According to r2SCAN meta-GGA, the (100) surface plane of manganese iron boride (MnFeB₂) (#38) (top layer MnB, then FeB) has a workfunction of 4.56 eV.